Simulation summary

[HSEsol] AuSi2Y2Zn (space group #187): mean atomic volume = 19.7 Å³ per atom